Computed values

Task: estimate the PBEsol ΔSCF on r2SCAN+rVV10 geometries result for an Al atom (bonded to 2 C and Cl, and to F of the surface) of intact adsorbed AlMe2Cl on amorphous Al<sub>2</sub>O<sub>3</sub> with 7.2 F atoms/nm² (coverage 0.90 per nm²) (remark: not checked against measurements; one small patch, and a learned potential made the glass; the surface is metastable, as it has a lower form; a bond of the surface opens).
Answer: core-level Al 2p3/2 binding-energy shift (relative to Al bonded to 2 C and Cl in gaseous AlMe2Cl) -0.44 eV